Within HSE06 hybrid DFT, a slab model of the (110) surface of GaCuY₂ (thickness ~7 Å, Al replacing the outermost Ga atoms) is found to have an electronic density of states near the Fermi level (within about 0.2 eV) of 0.470 states/eV per atom.
Within DFT (PBEsol), an iron monoaluminide(001) slab [Imma] (film 12.2 angstroms in thickness) is found to have an electronic density of states near the Fermi level (within about 0.2 eV) of 0.899 states/eV per atom, a spin polarization near the Fermi level of -40.41 % and a maximum site-projected spin moment of 2.127 μB.
Within DFT (PBEsol), the (0001) surface of Fe4Co3 [R-3m] (5.7 Å film) is found to have an electronic density of states near the Fermi level (within about 0.2 eV) of 0.519 states/eV per atom and a maximum site-projected spin moment of 3.018 μB.
a NiPt₂Y₃(101) slab [P4/mmm] (film 13.0 angstroms in thickness) was studied in r²SCAN+rVV10, where its electronic density of states near the Fermi level (within about 0.2 eV) equals 0.666 states/eV per atom.
The (100) surface of Ni2AuZn [Pmmn] (10.6 Å film) was studied in HSE06 hybrid DFT, where its electronic density of states near the Fermi level (within about 0.2 eV) equals 0.425 states/eV per atom.
Within r2SCAN meta-GGA, a dinickel silicide(100) slab [P4/nmm] (film 5.1 angstroms in thickness) is found to have an electronic density of states near the Fermi level (within about 0.2 eV) of 0.419 states/eV per atom.
a PtV₃Zr₂(10-10) slab [P6₃/mmc] (film 13.2 angstroms in thickness) was studied in HSEsol, where its electronic density of states near the Fermi level (within about 0.2 eV) equals 0.711 states/eV per atom.
an ordered Hf₀.₅Ti₀.₅As₀.₅P₀.₅(11-20) slab [P-3m1] (film 5.4 angstroms in thickness) was studied in rev-vdW-DF2, where its electronic density of states near the Fermi level (within about 0.2 eV) equals 0.490 states/eV per atom.
a Co₂IrHf₂(100) slab [P4/mbm] (film 9.9 angstroms in thickness) was studied in HSE06 hybrid DFT (remark: doubtful), where its electronic density of states near the Fermi level (within about 0.2 eV) equals 0.405 states/eV per atom.
TaHfSi [I4/mmm] was studied in HSEsol, where its electronic density of states near the Fermi level (within about 0.2 eV) equals 0.326 states/eV per atom.
Within DFT (PBEsol), a slab model of the (11-20) surface of Ga₂ZnPdSc₄ (film thickness ~9 Å, {110}-oriented with respect to the parent cubic axes) is found to have an electronic density of states near the Fermi level (within about 0.2 eV) of 0.875 states/eV per atom.
an Al₂Fe₈Si(100) slab [C2/m] (film 15.0 angstroms in thickness) was studied in HSE06 hybrid DFT, where its electronic density of states near the Fermi level (within about 0.2 eV) equals 0.318 states/eV per atom, its spin polarization near the Fermi level equals -14.64 % and its maximum site-projected spin moment equals 3.093 μB.
a PtCo₂Fe(100) slab [I-4m2] (film 3.6 angstroms in thickness) was studied in DFT (PBEsol), where its electronic density of states near the Fermi level (within about 0.2 eV) equals 1.179 states/eV per atom, its spin polarization near the Fermi level equals -65.12 % and its maximum site-projected spin moment equals 3.041 μB.
The (110) surface of HfZrMoIr [F-43m] (9.2 Å film) was studied in HSEsol+SOC, where its electronic density of states near the Fermi level (within about 0.2 eV) equals 0.707 states/eV per atom.
Within r2SCAN meta-GGA, Al₂CuAg₂ [Imm2] is found to have an electronic density of states near the Fermi level (within about 0.2 eV) of 0.285 states/eV per atom.
FeLaSi₃ [I4mm] was studied in r²SCAN+rVV10, where its electronic density of states near the Fermi level (within about 0.2 eV) equals 0.435 states/eV per atom.
a Hg₂Rb₄O(010) slab [C2/m] (film 4.2 angstroms in thickness) was studied in HSE06 hybrid DFT, where its electronic density of states near the Fermi level (within about 0.2 eV) equals 0.543 states/eV per atom.
an Au₂Ca₂Ba(100) slab [I4/mmm] (film 9.6 angstroms in thickness) was studied in DFT (PBEsol) (remark: doubtful), where its electronic density of states near the Fermi level (within about 0.2 eV) equals 0.712 states/eV per atom.
a Cu₄Ta₅Ge₄(101) slab [I4/m] (film 10.3 angstroms in thickness) was studied in HSE06 hybrid DFT, where its electronic density of states near the Fermi level (within about 0.2 eV) equals 0.324 states/eV per atom.
The (11-20) surface of RuIrPd [P3m1] (8.1 Å film) was studied in HSE06 hybrid DFT, where its electronic density of states near the Fermi level (within about 0.2 eV) equals 0.749 states/eV per atom.
Within r2SCAN meta-GGA, an Al₃ZnNb₂(10-10) slab [P6₃/mmc] (film 4.4 angstroms in thickness) is found to have an electronic density of states near the Fermi level (within about 0.2 eV) of 0.939 states/eV per atom.
Within r2SCAN meta-GGA, the (110) surface of Nb2IrPd [P4/mmm] (6.0 Å film) is found to have an electronic density of states near the Fermi level (within about 0.2 eV) of 0.791 states/eV per atom.
Within r2SCAN meta-GGA, a PdPtSrO₆(11-20) slab [P312] (film 7.8 angstroms in thickness) is found to have an electronic density of states near the Fermi level (within about 0.2 eV) of 0.918 states/eV per atom.
Within r2SCAN meta-GGA, an IrCuLaGe₂(100) slab [I-4m2] (film 6.3 angstroms in thickness) is found to have an electronic density of states near the Fermi level (within about 0.2 eV) of 0.468 states/eV per atom.
Within DFT (PBEsol), the (010) surface of Co4Pt3Ni [Immm] (9.3 Å film) is found to have an electronic density of states near the Fermi level (within about 0.2 eV) of 1.246 states/eV per atom, a spin polarization near the Fermi level of -61.17 % and a maximum site-projected spin moment of 2.001 μB.
a GaZr₂C(11-20) slab [P6₃/mmc] (film 8.2 angstroms in thickness) was studied in EV93, where its electronic density of states near the Fermi level (within about 0.2 eV) equals 0.710 states/eV per atom.
a Ga₃La(001) slab [C2/m] (film 13.9 angstroms in thickness) was studied in r²SCAN+D4, where its electronic density of states near the Fermi level (within about 0.2 eV) equals 0.320 states/eV per atom.
Ga₅PtRh₄ [P4/mmm] was studied in optB88-vdW, where its electronic density of states near the Fermi level (within about 0.2 eV) equals 0.371 states/eV per atom.
The (001) surface of Sc2Ti2CBi2 [I4/mmm] (14.9 Å film) was studied in DFT (PBEsol), where its electronic density of states near the Fermi level (within about 0.2 eV) equals 0.724 states/eV per atom.
an AgAuCa₆(100) slab [I4/mmm] (film 7.8 angstroms in thickness) was studied in optB88-vdW (remark: doubtful), where its electronic density of states near the Fermi level (within about 0.2 eV) equals 0.996 states/eV per atom.
Within r²SCAN+SOC, a Ga₅AuTi₆(001) slab [Immm] (film 5.9 angstroms in thickness) is found to have an electronic density of states near the Fermi level (within about 0.2 eV) of 1.113 states/eV per atom.
Within DFT (PBEsol), a silver(II,III) oxide(010) slab [P2₁/c] (film 4.6 angstroms in thickness) is found to have an electronic density of states near the Fermi level (within about 0.2 eV) of 0.862 states/eV per atom.